DFT results

1T-hafnium(IV) selenide (space group P$\bar{3}$m1), under biaxial strain of +1.5% in the (0001) plane / r2SCAN0 / computed bandgap energy: 1.88 eV [lab value: unstrained HfSe2 (CdI2 type, P-3m1): band gap = 1.13 eV (indirect, optical absorption)]
AgBiNCl (space group R3m) / HSE06 / computed bandgap energy: 1.38 eV